Computed values

Compound, Symmetry, System, Theory, Remark, Result
Heusler ErPd2In, -, "point defect In_Pd×, 32-atom simulation cell", PBEsol, -, "avg. 1NN radial relaxation around the defect (+ outward, − inward) 0.086 angstrom; displacement d_max of the most displaced host atom 0.101 angstrom"
Sc4TiSb5, -, "slab model of the (001) surface, film thickness ~14 Å, {100}-oriented with respect to the parent cubic axes", WC, -, electronic density of states near the Fermi level (within about 0.2 eV) 0.361 states/eV per atom
Ge2BiSbSe5, "Cm, no. 8", -, Hartree-Fock, doubtful: it includes the strain energy of another functional's geometry, ΔE_mix vs. Cm Ge2Bi2Se5 and Cm Ge2Sb2Se5 -22.56 meV atom⁻¹
CaZnSn (110), "F-43m, no. 216", t_film = 4.7 Å, r²SCAN+D3(BJ)-ATM, -, surface energy γ 0.94 J m⁻²